At the r²SCAN level, an extra O atom in amorphous W64B20N16 (mean over cells) (remark: not checked against measurements; an unconverged hop may be higher; a learned potential made the glass) shows a zero-point correction to the activation energy of permeation (from triplet O2 gas) of 0.02 eV.